Calculated properties

SnF4(001), reaction Sn(CH3COO)2* + F* + CH3COOH(g) → Sn(CH3COO)3* + HF(g) at a top Sn atom (originally bonded to 6 F), 1.65 nm² cell by ωB97M-V//r²SCAN+rVV10 (remark: not checked against measurements) → reaction energy of the ligand's uptake -0.04 eV
MnCl2(10-14), reaction Mn(CNCH3)* + CNCH3(g) → Mn(CNCH3)2* at a top Mn atom (originally bonded to 5 Cl), 1.58 nm² cell by RPBE//r²SCAN+rVV10 (remark: not checked against measurements; a state may be metastable) → reaction energy of the ligand's uptake 0.02 eV
HfF4(-111), reaction HfCl* + F* + HCl(g) → HfCl2* + HF(g) at a top Hf atom (originally bonded to 6 F), 1.78 nm² cell by HSE06-D3(BJ)//r²SCAN+rVV10 (remark: not checked against measurements) → reaction energy of the ligand's uptake 0.11 eV
six-coordinate site of α-AlF<sub>3</sub>(01-12), reaction Al* + PEt3(g) → Al(PEt3)* at a top Al atom (originally bonded to 6 F), 1.92 nm² cell by r²SCAN+rVV10 (remark: not checked against measurements; a state may be metastable) → reaction energy of the ligand's uptake -2.01 eV
β-PbF2(111), reaction Pb* + F* + SiBr4(g) → PbBr* + SiFBr3(g) at a top Pb atom (originally bonded to 7 F), 1.35 nm² cell by rev-vdW-DF2//r²SCAN+rVV10 (remark: not checked against measurements; may include a rearrangement of the surface) → reaction energy of the ligand's uptake -0.57 eV
GaN(0001) with 3 F per 4 outermost Ga atoms, reaction Ga* + F* + HI(g) → GaI* + HF(g) at a top Ga atom (originally bonded to 3 N and 3 F), 1.40 nm² cell by RPBE//r²SCAN+rVV10 (remark: not checked against measurements; the polar slab has an unscreened field) → reaction energy of the ligand's uptake -0.63 eV
fluorinated monoclinic HfO2(-111), with 18.3 F per nm², reaction Hf(NH2)* + F* + NH3(g) → Hf(NH2)2* + HF(g) at a top Hf atom (originally bonded to 6 F; already out on the surface, 6.3 Å from its lattice site), in a rebuilt form of the surface, 1.31 nm² cell by ωB97M-V//r²SCAN+rVV10 (remark: not checked against measurements; the surface has many rebuilt forms, and lower ones may exist; the surface is metastable, as it has a lower form) → reaction energy of the ligand's uptake 0.74 eV
amorphous SiO2 with 1.4 free OH per nm², reaction Si(SCH3)* + CH3SH(g) → Si(SCH3)2* + H* (on O) at a top Si atom (originally bonded to 4 O), 1.45 nm² cell by RPBE//r²SCAN+rVV10 (remark: not checked against measurements; a state may be metastable; another Si also takes a fifth neighbour, which the equation doesn't show; one patch of a glass that a learned potential made; the site is in a strained three-membered ring; the surface is metastable, as it has a lower form) → reaction energy of the ligand's uptake 0.09 eV
β-ZrF<sub>4</sub>(100) + 1 ZrF<sub>4</sub> unit, reaction Zr* + F* + Htfac(g) → Zr(tfac)* + HF(g) (tfac = trifluoroacetylacetonate) at the added Zr atom (originally bonded to 6 F), 1.54 nm² cell by ωB97M-V//r²SCAN+rVV10 (remark: not checked against measurements) → reaction energy of the ligand's uptake -0.81 eV
(110)-oriented MgF<sub>2</sub> surface, reaction Mg* + F* + C2H6(g) → Mg(C2H5)* + HF(g) at a top Mg atom (originally bonded to 5 F), 1.58 nm² cell by HSE06-D3(BJ)//r²SCAN+rVV10 (remark: not checked against measurements) → reaction energy of the ligand's uptake 3.48 eV
(110)-oriented CuCl surface, reaction Cu* + Cl* + Hacnac(g) → Cu(acnac)* + HCl(g) (acnac = 4-iminopent-2-en-2-olate) at a top Cu atom (originally bonded to 3 Cl), 1.60 nm² cell by ωB97M-V//r²SCAN+rVV10 (remark: not checked against measurements; the whole slab distorted, so it may not be the real surface) → reaction energy of the ligand's uptake 0.61 eV
adatom on Ni(111), reaction Ni(CO)* + CO(g) → Ni(CO)2* at the added Ni atom (originally bonded to 3 Ni), 1.30 nm² cell by r²SCAN+rVV10 (remark: not checked against measurements) → reaction energy of the ligand's uptake -2.25 eV
BaF2(111), reaction Ba* + NH3(g) → Ba(NH3)* at a top Ba atom (originally bonded to 7 F), 1.48 nm² cell by rev-vdW-DF2//r²SCAN+rVV10 (remark: not checked against measurements) → reaction energy of the ligand's uptake -0.43 eV
InF3(01-12), reaction In* + CH3CN(g) → In(CH3CN)* at a top In atom (originally bonded to 6 F), 1.17 nm² cell by r²SCAN+rVV10 (remark: not checked against measurements) → reaction energy of the ligand's uptake -0.88 eV
amorphous HfOF<sub>2</sub>, reaction HfH3* + F* + SiH4(g) → HfH4* + SiH3F(g) at a top Hf atom (originally bonded to 6 F), 1.39 nm² cell by HSE06-D3(BJ)//r²SCAN+rVV10 (remark: not checked against measurements; one site of one small amorphous model) → reaction energy of the ligand's uptake 0.64 eV
fivefold site of ScF<sub>3</sub>(100), reaction Sc(CH3CN)* + CH3CN(g) → Sc(CH3CN)2* at a top Sc atom (originally bonded to 5 F), 1.62 nm² cell by r²SCAN+rVV10 (remark: not checked against measurements; a state may be metastable; includes a rearrangement of the surface) → reaction energy of the ligand's uptake -0.49 eV
fluorinated α-Al2O3(0001), with 10.2 F per nm², reaction Al* + F* + NH3(g) → Al(NH2)* + HF(g) at a top Al atom (originally bonded to 3 F and 3 O), in a rebuilt form of the surface, 1.37 nm² cell by RPBE//r²SCAN+rVV10 (remark: not checked against measurements; the surface has many rebuilt forms, and lower ones may exist) → reaction energy of the ligand's uptake 0.10 eV
CoCl<sub>2</sub>(10-14) surface with one added formula unit of CoCl<sub>2</sub>, reaction Co* + THF(g) → Co(THF)* at the added Co atom (originally bonded to 4 Cl), 1.49 nm² cell by r²SCAN+rVV10 (remark: not checked against measurements) → reaction energy of the ligand's uptake -1.40 eV
δ-ZnCl2(100), reaction Zn(tfac)* + Cl* + Htfac(g) → Zn(tfac)2* + HCl(g) (tfac = trifluoroacetylacetonate) at a top Zn atom (originally bonded to 4 Cl), 1.82 nm² cell by HSE06-D3(BJ)//r²SCAN+rVV10 (remark: not checked against measurements; a state may be metastable) → reaction energy of the ligand's uptake 0.69 eV
F-covered bixbyite Y<sub>2</sub>O<sub>3</sub>(111) with 3.1 F atoms per nm², reaction Y* + TMEDA(g) → Y(TMEDA)* (TMEDA = tetramethylethylenediamine) at a top Y atom (originally bonded to 3 O and 3 F), 1.94 nm² cell by RPBE//r²SCAN+rVV10 (remark: not checked against measurements) → reaction energy of the ligand's uptake 0.59 eV